When tetragonal SnNiSrN [P4/nmm, no. 129] is calculated with PBEsol+DMFT, the largest screened d-shell local moment in the paramagnetic phase is 0.000 μB, the highest instantaneous on-site magnetic moment of the d electrons is 0.612 μB and the mass enhancement m*/m is 1.011. We ran PBEsol+DMFT on orthorhombic ordered Ti0.25Zr0.75 [Pmm2, no. 25] and found that its largest screened d-shell local moment in the paramagnetic phase is 0.172 μB, its highest instantaneous on-site magnetic moment of the d electrons is 1.648 μB and its mass enhancement m*/m is 1.068. When trigonal W3Ru2CN4 [P3m1, no. 156] is calculated with PBEsol+DMFT, the largest screened d-shell local moment in the paramagnetic phase is 0.459 μB, the highest instantaneous on-site magnetic moment of the d electrons is 1.731 μB and the mass enhancement m*/m is 1.283. When tetragonal Au2RuAg [I-4m2, no. 119] is calculated with PBEsol+DMFT, the largest screened d-shell local moment in the paramagnetic phase is 1.150 μB, the highest instantaneous on-site magnetic moment of the d electrons is 1.835 μB and the mass enhancement m*/m is 2.124. When trigonal In2AuPd [P-3m1, no. 164] (-1.5% biaxial strain in the (0001) plane) is calculated with PBEsol+DMFT, the largest screened d-shell local moment in the paramagnetic phase is 0.019 μB, the highest instantaneous on-site magnetic moment of the d electrons is 0.679 μB and the mass enhancement m*/m is 1.006. When MoP2 [Cmc21] is calculated with PBEsol+DMFT, the largest screened d-shell local moment in the paramagnetic phase is 0.000 μB, the highest instantaneous on-site magnetic moment of the d electrons is 1.706 μB and the mass enhancement m*/m is 1.083. We ran PBEsol+DMFT on rhombohedral NiCoIn2Sb2 [R3m, no. 160] (-1% biaxial strain in the (10-10) plane) and found that its largest screened d-shell local moment in the paramagnetic phase is 0.118 μB, its highest instantaneous on-site magnetic moment of the d electrons is 1.346 μB and its mass enhancement m*/m is 1.228. We ran PBEsol+DMFT on cubic Rh2Zr [Fd-3m, no. 227] and found that its largest screened d-shell local moment in the paramagnetic phase is 0.049 μB, its highest instantaneous on-site magnetic moment of the d electrons is 1.262 μB and its mass enhancement m*/m is 1.088. We ran PBEsol+DMFT on cubic SbRh3 [Pm-3m, no. 221] and found that its largest screened d-shell local moment in the paramagnetic phase is 0.053 μB, its highest instantaneous on-site magnetic moment of the d electrons is 1.226 μB and its mass enhancement m*/m is 1.164. We ran PBEsol+DMFT on monoclinic Ti2ZrS2Se4 [C2/m, no. 12] and found that its largest screened d-shell local moment in the paramagnetic phase is 0.062 μB, its highest instantaneous on-site magnetic moment of the d electrons is 1.449 μB and its mass enhancement m*/m is 1.055. We ran PBEsol+DMFT on tetragonal MoYGe [P4/nmm, no. 129] and found that its largest screened d-shell local moment in the paramagnetic phase is 0.098 μB, its highest instantaneous on-site magnetic moment of the d electrons is 1.754 μB and its mass enhancement m*/m is 1.040. We ran PBEsol+DMFT on Au2PdIn [I-4m2] and found that its largest screened d-shell local moment in the paramagnetic phase is 0.012 μB, its highest instantaneous on-site magnetic moment of the d electrons is 0.645 μB and its mass enhancement m*/m is 1.010.